According to HSE06 ΔSCF on r2SCAN geometries, interstitial Pt in beta-Si3N4 (space group P63/m) (charge -2, atom: N with 3 Si at 1.71 to 1.77 Å, 3.0 Å from the defect) (remark: such values missed their lab check) has a core-level N 1s binding-energy shift (relative to the same site in the perfect crystal) of -1.31 eV and a core-level N 1s binding-energy shift (relative to the mean over N's sites in the perfect crystal) of -1.21 eV. According to HSE06 ΔSCF on r2SCAN+rVV10 geometries, an N atom (in C6H18N3Si; bonded to 2 C and Si; one of 2 alike) of the adsorbed product of the step O-H* + SiH(NMe2)3 → O-Si(NMe2)3* + H2 on α-cristobalite SiO2(101) with 4.9 Q³ silanols/nm² (coverage 0.61 per nm²) (remark: not checked against measurements; the product may have lower forms) has a core-level N 1s binding-energy shift (relative to N bonded to 2 C and Si in gaseous SiH(NMe2)3) of 0.23 eV. According to PBEsol ΔSCF on r2SCAN+rVV10 geometries, an N atom (bonded to 3 C) of intact adsorbed NEt3 on (2×2)-O_hcp/Ru(0001) at θ_O = 0.25 (coverage 0.99 per nm²) (remark: not checked against measurements) has a core-level N 1s binding-energy shift (relative to N bonded to 3 C in gaseous NEt3, after adding the adsorbate-free surface's work function) of -0.25 eV. At the PBEsol ΔSCF on r2SCAN geometries level, interstitial N next to interstitial N in wurtzite GaN (space group P63mc) (charge 0, atom: N with 2 N at 1.24 to 1.36 Å and 1 Ga at 1.89 Å, part of the defect) (remark: such values missed their lab check) shows a core-level N 1s binding-energy shift (relative to the perfect crystal) of 3.38 eV. At the r2SCAN ΔSCF on r2SCAN+rVV10 geometries level, an N atom (bonded to N) of intact adsorbed N2O on clean monoclinic HfO2(-111) surface (coverage 0.76 per nm²) (remark: not checked against measurements; less sure, as electrons probably drifted into a level that the hole pulls down) shows a core-level N 1s binding-energy shift (relative to N bonded to N in gaseous N2O) of -1.09 eV and a final-state (screening) part of the N 1s shift (relative to N bonded to N in gaseous N2O) of -2.08 eV.